DFT results

Formula & Space group & Functional & Plasma frequency ω$_p$ [eV] & v$_F$,rms [×10⁵ m/s] & ρ$_{0λ}$ product [×10⁻¹⁶ Ω m²] & Lowest free-carrier plasma energy [eV] & Largest principal plasma frequency [eV] & Resistivity–mean free path product along the best axis [×10⁻¹⁶ Ω m²] \\
\hline
tetragonal Ba$_2$Mg$_3$ZnGe$_4$ & P$\bar{4}$m2 & r²SCAN & 4.55 & 10.0 & 26.6 & 0.61 & 5.56 & 17.9 \\
rhombohedral silver indium diselenide (AgInSe$_2$) & R3m & r2SCAN+rVV10 & 1.14 & 2.68 & 115 & 0.64 & 1.32 & 86.3 \\